Within r2SCAN meta-GGA, LiBaCu (space group #129) is found to have a shear elastic modulus of 9 GPa and an elastic modulus of 24 GPa.
Within r²SCAN+rVV10, Y3RhC4 (space group Immm) is found to have a formation enthalpy of -0.47 eV atom⁻¹.
MnPt4Ga2 (space group #72) was studied in r2SCAN meta-GGA, where its magnetic moment per atom equals 0.00 μ_B/atom.
Interstitial H in InGaSb2 (space group I-42d) was studied in r²SCAN, against HSE06's band edges, where its donor ionization energy ΔED from the conduction band edge equals 0.00 eV, its acceptor level position above Ev equals 0.46 eV, its distance of the deepest charge transition level from the closer band edge equals 0.00 eV and its formation energy of H_i⁺ at the VBM equals 1.53 eV.
The (1 0 0) face of Ti4N3 (space group #139) was studied in r2SCAN meta-GGA, where its workfunction equals 2.96 eV.
The (10-10) surface of LiBeVO4 (space group R3) was studied in r2SCAN meta-GGA, where its surface formation energy equals 0.81 J/m².
Within HSE06, as a correction to r²SCAN+rVV10, the (1 1 -2) face of Cu2CdGeTeS3 (space group #8) (remark: a learned potential puts a cut that couldn't be used 0.12 J/m² lower) is found to have a HSE06 ionization potential of the most stable surface of 5.52 eV and a HSE06 electron affinity of 4.28 eV.
Na3SbO (space group #8) was studied in r²SCAN+rVV10, where its shear elastic modulus equals 13 GPa and its elastic modulus equals 33 GPa.